Compound & Space group & System & Functional & Remark & Result \\
\hline
Zn$_{2}$AsI & No. 122 & - & r²SCAN & - & highest Γ-point phonon frequency of the simulation cell 295.2 cm^-1 \\
AlP & P42/mnm & - & GGA-PBEsol & - & lowest zone-centre optic mode frequency (negative when imaginary) 42.60 cm^-1 \\
Li$_{2}$KRbSe$_{2}$ & No. 99 & - & TM & doubtful: the cell isn't fully relaxed & average volume per atom 24.8 Å3/atom \\
ordered ZnGa$_{0.5}$Al$_{0.5}$ & No. 12 & at a pressure of 12 GPa & r²SCAN & - & cell parameter a 8.941 Å; lattice parameter b 2.708 Å; c-axis length 4.645 Å; mass per unit volume 6.816 g/cm³; average nearest-neighbor distance 2.671 Å; minimum distance from Al to its nearest neighbors 2.681 Å \\